DFT results

At the r2SCAN ΔSCF on r2SCAN+rVV10 geometries level, a surface Mo atom (bonded to O and 10 Mo, and to N of the adsorbate; 0.9 Å below the adsorbate-free surface's top heavy atom; one of 2 alike) beside reacted Hf(NEtMe)4 (split into C9H24HfN3 (on Mo and O) and C3H8N (on Mo)) on Mo(110)-(2×1) with 0.5 ML of O in threefold hollow sites (coverage = 0.55/nm2) (remark: its lab check passed, but had no case like this; other products may be lower) shows a binding energy of the Mo 3d5/2 photoemission line (zero at the Fermi level, calibrated using one measured line) of 227.99 eV, a ΔBE(Mo 3d5/2) vs. the substrate peak of 0.10 eV, an initial-state component of the Mo 3d5/2 binding energy shift with respect to the substrate line of 0.27 eV and a final-state contribution to the Mo 3d5/2 core-level shift relative to the substrate peak of -0.17 eV.